With r2SCAN, we obtain for MgZnO₂:Nb (Pmc2₁, No. 26) with Nb substituting for 3.12% of the Zn (6.6×10²⁰ cm⁻³) (atomically ordered alloy, neutral dopants on a regular lattice, r2SCAN cell of the dopant-free crystal, SOC off) (remark: not checked against measurements) a ΔE on doping, lowest split VBM level (majority spin) of -0.082 eV, a spectral weight w of the lowest-lying sublevel of the majority-spin valence-band edge of 32 %, a doping-induced shift of the second-lowest level of the split valence band edge (majority spin) of 0.031 eV and a spectral weight of the second-lowest-energy component of the split valence band maximum in the majority-spin channel of 57 %.
With B2GP-PLYP-D3(BJ)//ωB97X-D3(BJ), we obtain for the gas-phase dissociative electron attachment e⁻ + Ti(vinyl)(NMe2)3 → Ti(vinyl)(NMe2)2 + NMe2⁻ (remark: not checked against measurements) a reaction threshold energy from thermochemistry at 0 K of 3.24 eV.
With B3LYP-D4/C-PCM, we obtain for the second intermediate in the aqueous cleavage of the Si-O bond of Si(OH)3-OH by water (helped by NH3) (3 further explicit waters, etchant at 1 mol/L, associative path; at this point: adduct) a silicon–oxygen separation along the bond to the leaving group of 1.782 Å.
With r2SCAN, we obtain for interstitial I (Iᵢ) diffusion in TiAlN₂ (I4₁/amd) (at rest I takes a site of N and pushes that atom out, at the highest saddle for diffusion within the (001) plane, I next to 4 N and 3 Al and 4 Ti, host N displaced off the lattice sites) an energy quantum of the softest of the three localised iodine vibrations with the host held fixed of 23 meV, a second-lowest of the three local vibrational mode energies of I (host atoms fixed) of 31 meV and a highest vibrational mode energy ħω of I (host atoms fixed) of 34 meV.
With r2SCAN, we obtain for a Zn atom (with a share of the trapped electrons; neighbours O at 1.97, 2.03 and 2.10 Å; nearest metal Zn at 2.56 Å; 1.56 Å from the defect) at an O vacancy (charge 0; the missing O was bonded to 4 Zn; nearest metals Zn at 1.6 Å, Zn at 1.7 Å, Zn at 1.8 Å, Zn at 2.5 Å and In at 3.0 Å) in amorphous InZnO_x (In/Zn = 1/5) (remark: a learned potential made the glass; it may ionize in a larger cell) a change in s-orbital occupation in the atomic sphere relative to the same atom in the defect-free structure of 0.07.
Calculations on an O atom (bonded to 1 Ga and 2 Zn; 2.46 Å from the defect) at interstitial H (charge -1; as H on metal; nearest metals Zn at 1.6 Å, Zn at 1.8 Å, Ga at 2.5 Å, Zn at 3.1 Å and In at 3.2 Å) in amorphous multicomponent oxide with In, Ga and Zn cations in a mole ratio of 1:3:6 with LAK on r2SCAN geometries (remark: such values missed their lab check; a learned potential made the glass; usually not the lowest form at this charge) yield a ¹⁷O quadrupolar coupling constant C_Q of -3.61 MHz.
Calculations on ligand substitution in aqueous medium ([Ti(C₅H₇O₂)(OH)₃(H₂O)] + C₅H₈O₂ ⇄ [TiO(C₅H₇O₂)₂(H₂O)] + 2 H₂O) (ligand, in any protonation state: acetylacetonate) with PBE0-D3(BJ)/SMD//B3LYP-D4 with no outer waters (remark: not checked against measurements, and ωB97M-V/SMD's mean absolute error on binding constants is 9.3 log units) yield a log_10 K (25 °C) of 4.7.
Calculations on the Mn_Sc defect in ordered Sc₀.₁₂₅Al₀.₈₇₅N (Cm) (ordered alloy, elemental reference states for all atomic chemical potentials) with r2SCAN with HSE06 band edges (remark: not checked against measurements) yield a defect formation energy at mid-gap of 3.01 eV and a thermodynamically stable charge state at EF = E_VBM + Eg/2 of 0.00 e.
Calculations on Ge on C's site next to Mg on C's site in C (Fd-3m) (charge -1, spin 1/2, about Cs symmetry, nucleus: Mg with 9 C at 1.81 to 2.22 Å and 1 Ge at 2.25 Å, part of the defect, 1.81 Å from the atom with the most spin) with r2SCAN on HSE06 geometries yield a ²⁵Mg nuclear quadrupole coupling constant of -17.3 MHz and a local spin population from Voronoi analysis of 0.020 electrons.
With r2SCAN+rVV10, we obtain for an adsorbed Co monomer on compressively strained Ir(111) (3%, biaxial) a shortest distance to an Ir atom at the transition state of the lowest-barrier hop of 2.40 Å, a perpendicular height at the transition state for the most favourable hop, referenced to the clean surface's highest atom of 1.99 Å, a Bader charge at the saddle point of the lowest-barrier hop of 0.51 e and a size of the adatom's Hirshfeld spin moment at the activated state of the easiest hop of 2.24 μ_B.
With RPBE//r2SCAN+rVV10, we obtain for initially bare ZrN(100), after adsorbing 9.5 Br per nm² (0.84 nm² cell) a surface work function of 5.27 eV and a Δφ vs. the unmodified surface of 3.15 eV.
With r2SCAN, we obtain for a Ga atom (with a share of the trapped electrons; neighbours O at 1.83, 1.94 and 1.98 Å; nearest metal In at 2.70 Å; 3.02 Å from the defect) at an O vacancy holding one H (charge -1; as H on metal; the missing O was bonded to 2 In, 1 Ga and 1 Zn; nearest metals In at 2.0 Å, In at 2.2 Å, Zn at 2.5 Å, Ga at 3.0 Å and Zn at 3.1 Å) in amorphous multicomponent oxide with In, Ga and Zn cations in a mole ratio of 2:1:3 (remark: such values missed their lab check; a learned potential made the glass; metals trap two of the electrons, and in HSE06 such forms are almost never as stable as charge +1) a ⁷¹Ga C_Q of 25.6 MHz and a quadrupolar asymmetry parameter ηQ of 0.82.
With r2SCAN, we obtain for a Si vacancy near the interface of a Hf₀.₅Zr₀.₅O₂/SiO₂ stack on Si(001) (in Si, 7.2 Å from interface 1 (upper Si(001) face in contact with SiO₂), site coordinated by 4 Si) (remark: one site in one model; one charge is only metastable; a nearby site is lower; a lower state of another sort isn't counted; the same calculation in HSE06 missed its lab check) a Fermi energy relative to the Si VBM at which charge states +2 and +1 are equally stable of -0.29 eV.
With r2SCAN+rVV10//rev-vdW-DF2, we obtain for the reaction Ru(Me-amd)2(CO)2* → Ru(CH3NC(CH3)NCH2)(Me-amd)(CO)2* + H* on Al-terminated RuAl(100) precovered with 13.6 H per nm² (1.61 nm² cell, Me-amd: N,N'-dimethylacetamidinate) (remark: the same calculation in rev-vdW-DF2 missed its lab check on clean surfaces' barriers) an ETS − EIS, with the adsorbed reactant as initial state of 0.99 eV and an ETS − E(gas-phase reactant) of -2.75 eV.
Calculations on the reaction 5 Mo(N(CH3)2)4(g) + 3 SiH4(g) → Mo5Si3(s) + 16 HN(CH3)2(g) + 4 CH3NCH2(g) with optB88-vdW//rev-vdW-DF2 (remark: this method missed its lab check, putting depositions too far uphill) yield a ZPE-uncorrected reaction energy (electronic energies only) of -4.89 eV, a ΔG at 200 °C with each gas at 1 bar of -13.06 eV, a ΔG at 300 °C with each gas at 1 bar of -14.89 eV and a ΔG at 400 °C with each gas at 1 bar of -16.69 eV.
Calculations on the reaction O-H* + MgCp2 → O-Mg(C5H5)* + CpH (first ligand exchange) on Ge(100)-2×1 covered by OH and H (one each per dimer), same-side OH arrangement along the dimer row (1.28 nm² supercell) with HSE06-D3(BJ)//r2SCAN+rVV10 (remark: r2SCAN+rVV10 missed its lab check on barriers; a higher saddle may lie on the way) yield a forward reaction barrier from the adsorbed state of 0.53 eV, a TS energy vs. separated reactants of -0.62 eV, an activation energy of the reverse reaction starting from the adsorbed products of 0.36 eV and a maximum uphill energy along the full pathway through desorption, from any state to any later one of 0.53 eV.